Calculated properties

B3LYP predicts that rock-salt strontium oxide (Fm3̄m) (remark: of the electrons alone, at long wavelengths) has an optical refractive index of 1.82 and a birefringence magnitude of 0.000. As measured, SrO (Fm-3m) has a refractive index of 1.871 (at 589 nm). r2SCAN+rVV10 with independent particles and G0W0's gap, at 589 nm predicts that rock-salt SrSe (Fm-3m) (on the r2SCAN+rVV10 structure) has an optical refractive index of 2.13 and a birefringence magnitude of 0.000. Experiment gives it a refractive index of 2.22 (at 589 nm). PBE+D3 gives alpha-Al2O3 (R-3c) (remark: of the electrons alone, at long wavelengths) an optical refractive index of 1.80 and a birefringence magnitude of 0.00965. Experiment gives it a refractive index of 1.76 (sapphire, birefringent) and a size of the birefringence of 0.008 (sapphire, single crystal, at 1053 nm). BLYP predicts that brucite Mg(OH)2 (P-3m1) (remark: of the electrons alone, at long wavelengths) has an optical refractive index of 1.57 and a birefringence magnitude of 0.00118. Experiment gives it a refractive index of 1.581 (brucite, at 589 nm) and a size of the birefringence of 0.021 (brucite, optically positive). BLYP predicts that Cs₂W₃O₁₂Te (P6₃) (remark: of the electrons alone, at long wavelengths) has an optical refractive index of 2.03 and a birefringence magnitude of 0.205. DFT (r2SCAN) predicts that rock-salt calcium sulfide (Fm3̄m) (remark: of the electrons alone, at long wavelengths) has an optical refractive index of 2.14 and a birefringence magnitude of 0.000. PBE0 predicts that lithium tetraborate (I4₁cd) (remark: of the electrons alone, at long wavelengths) has an optical refractive index of 1.55 and a birefringence magnitude of 0.0518. Experiment gives Li2B4O7 (I41cd) a refractive index of 1.5422 (at 1100 nm, along c, 293 K) and a size of the birefringence of 0.055 (at 1014 nm). DFT (LDA) predicts that trirutile zinc tantalate (remark: of the electrons alone, at long wavelengths) has an optical refractive index of 2.38 and a birefringence magnitude of 0.0821. r2SCAN+rVV10 with independent particles and HSE06's gap, at 589 nm predicts that orthorhombic CsPbBr3 (Pnma) (on the r2SCAN+rVV10 structure) has an optical refractive index of 2.18 and a birefringence magnitude of 0.0653. r2SCAN with independent particles and G0W0's gap, at long wavelengths predicts that perovskite KMgF3 (Pm-3m) (on the r2SCAN structure) has an optical refractive index of 1.37 and a birefringence magnitude of 0.000. Experimentally, it has a refractive index of 1.392 (at 589 nm). DFT (r2SCAN) gives rock-salt rubidium chloride (Fm3̄m) (on the r2SCAN+D4 structure) (remark: of the electrons alone, at long wavelengths) an optical refractive index of 1.50 and a birefringence magnitude of 0.000. Experiment gives it a refractive index of 1.5 (at 488 nm). DFT (r2SCAN) gives barium pentatitanate (P2₁/c) (on the r2SCAN+rVV10 structure) (remark: of the electrons alone, at long wavelengths) an optical refractive index of 2.33 and a birefringence magnitude of 0.0713. DFT (r2SCAN) gives fluorite calcium fluoride (on the r2SCAN+rVV10 structure) (remark: of the electrons alone, at long wavelengths) an optical refractive index of 1.48 and a birefringence magnitude of 0.000. Experiment gives it a refractive index of 1.43 (typical value). Experiment gives CaF2 (Fm-3m) a size of the birefringence of 0.0025 (evaporated film, from columnar microstructure, optic axis normal to film). B3LYP gives X2 phase yttrium orthosilicate (remark: of the electrons alone, at long wavelengths) an optical refractive index of 1.77 and a birefringence magnitude of 0.0203. When it is measured, the refractive index is 1.8 (monoclinic C, single crystal). HSEsol predicts that thortveitite-type Mn2P2O7 (C2/m) (remark: of the electrons alone, at long wavelengths) has an optical refractive index of 1.71 and a birefringence magnitude of 0.0252. As measured, it has a refractive index of 1.695 (at 589 nm). DFT-PBE gives sodium iodide (Fm3̄m) (remark: of the electrons alone, at long wavelengths) an optical refractive index of 1.82 and a birefringence magnitude of 0.000. When it is measured, the refractive index is 1.85 (298 K, Tl-activated).